First-principles data

Calculations on MnFe8Pt2Pd (space group Amm2, No. 38) (+4.5% shear deformation between [001] and [010]) with EV93 (remark: not the ground state; doubtful: the cells may differ in a second way, such as a distortion that only some of them made, so their differences needn't come from the stated change) yield a near-Fermi-level density of states (DOS, window half-width ≈ 0.4 eV) of 0.828 states/eV per atom.
Calculations on K2PdSe2 (space group Cmc2_1, No. 36) with LDA (remark: doubtful: it includes the strain energy of another functional's geometry) yield a formation energy from the elements of -0.9 eV atom⁻¹.
With vdW-DF-cx, we obtain for Co3Ag2Cu (space group C2/m, No. 12) a near-Fermi-level density of states (DOS, window half-width ≈ 0.2 eV) of 0.905 states/eV per atom, a spin polarization near the Fermi level of -64.46 % and a largest local magnetic moment (spin contribution) of 1.662 Bohr magnetons.
Calculations on Ca3LuNP2 (space group Immm) with AM05 yield a volume per atom of 21 Å³/atom.